Q: What does r²SCAN+rVV10 give for the band of the torsion of OH bonded to Si (mixed with the Si-O stretch of OH bonded to Hf and Si; one mode per cell) at the reacting site before the step Hf-O-H* + SiH3(NiPr2) → Hf-O-SiH3* + HNiPr2 (earlier: HfCl4 binds at O-H and loses Cl as HCl, then H2O replaces the grafted group's Cl with OH, releasing HCl (three times)) on α-cristobalite SiO2(101) with 4.9 single silanols per nm² (1.6 nm² cell)?
A: The fraction of the band's vibrational character from the assigned motion is 29 %.

Task: estimate the r²SCAN+rVV10 result for the band of the rock of CH3 bonded to Si (mixed with the wag of SiH2 bonded to C and Ge; the lower in wavenumber of 2 such; one mode per cell) at the reacting site after the step SiH3CH3(g) → SiH2CH3* + H* (at neighbouring atoms of two dimers in one row (bare Si and bare Ge)) on clean Si(001)-2×1 (2.4 nm² cell) (remark: the product may have lower forms).
Answer: fraction of the band's vibrational character from the assigned motion 55 %

Task: estimate the r²SCAN+rVV10 result for the band of the skeletal bend at OH bonded to two Hf (mixed with the antisymmetric Hf-O stretch of OH bonded to two Hf; bend of OH bonded to two Hf; one mode per cell) at the reacting site before the step O-H* + HfCl4 → O-HfCl3* + HCl on hydroxylated m-HfO2(001) surface at a bridging OH coverage of 7.6 nm⁻² (cell covering 1.1 square nanometres) (remark: less sure, as it couples to atoms that were held).
Answer: fraction of the band's vibrational character from the assigned motion 41 %

Task: estimate the r²SCAN+rVV10 result for the band of the bend of NH bonded to two Si (mixed with the antisymmetric Si-N stretch of NH bonded to two Si; one mode per cell) at the reacting site after the step N-H* + Hf(NMe2)4 → N-Hf(NMe2)3* + HNMe2 on β-Si3N4(0001) with 6.0 NH2 and 6.0 NH per nm² (1.5 nm² cell) (remark: the product may have lower forms).
Answer: fraction of the band's vibrational character from the assigned motion 74 %